Calculated properties

Calculations on Ba3PaTi2O9 in P-3m1 with DFT (r2SCAN) yield a states at the Fermi level per eV per atom of its element (Ba 5d) of 0.034, a states at the Fermi level per eV per atom of its element (Pa 6d) of 0.091, a states at the Fermi level per eV per atom of its element (Pa 5f) of 0.26, a states at the Fermi level per eV per atom of its element (Ti 3d) of 1.44 and a states at the Fermi level per eV per atom of its element (O 2p) of 0.019.
With DFT (r2SCAN), we obtain for ErRh2Ge2 in I4/mmm a reflectance (450 nm) of 44 %, a reflectance (550 nm) of 51 %, a reflectance (633 nm) of 54 % and a reflectance (650 nm) of 55 %.
With DFT (r2SCAN), we obtain for SrCa2Pd in Cmcm a volume of 34 Å³/atom.
With DFT (r2SCAN), we obtain for Ti3WGa2 in P4/mmm a log moment slope with log volume of 2.63 and a hydrostatic bulk modulus of 146 GPa.
With r2SCAN + spin-orbit coupling, we obtain for CdH2Cl2 in C2/m a valence spin splitting of 0.00 meV, a valence spin splitting coefficient α of 0.00 eV Å, a conduction spin splitting of 0.00 meV and a conduction spin splitting coefficient α of 0.00 eV Å.
With r2SCAN+U, we obtain for CsBaPuCl6 in P-31c a sizes of spin moments (with spin-orbit coupling, Pu) of 4.56 μB and a net spin moment (with spin-orbit coupling) of 4.86 μB per formula unit.
With DFT (r2SCAN), we obtain for Hf2InB in R-3m an interband ε2 (3 eV) of 14 and an interband ε2 (5 eV) of 5.1.
Calculations on KLiSeCl6 in P312 with hybrid DFT (HSE06) yield a calculated least direct gap of 3.85 eV, a calculated band gap with spin-orbit coupling of 3.68 eV and a calculated least direct gap with spin-orbit coupling of 3.70 eV.
With DFT (r2SCAN), we obtain for HfZr2P in Cmcm a unscreened plasma energy of free electrons of 2.94 eV, a least unscreened plasma energy over polarisations of 2.50 eV, a lowest plasmon of 18.30 eV, a sunlight absorbed by an opaque piece of 46 %, a daylight through a 10 nm film of 21 % and a width of hyperbolic range of 0.00 eV.
With DFT (r2SCAN), we obtain for La3Ga4Si6 in P-3m1 a shear modulus of 25.2 GPa, a Young's modulus of 67.9 GPa, a Poisson ratio of 0.35, a density of 5.08 g/cm³, a hydrostatic bulk modulus of 74.7 GPa and a universal anisotropy index of 2.4.
Calculations on CoGe in C2/m with DFT (r2SCAN) yield a nearest neighbours (Co–Ge) of 2.39 Å.
Calculations on Y5TeS4 in C2/m with DFT (r2SCAN) yield a plasma frequency of 4.15 eV, a rms Fermi velocity of 5.84 ×10⁵ m/s, a resistivity times mean free path of 17.7 ×10⁻¹⁶ Ω m², a lowest plasma frequency of 3.41 eV, a highest plasma frequency of 4.55 eV and a resistivity times mean free path along best axis of 15.2 ×10⁻¹⁶ Ω m².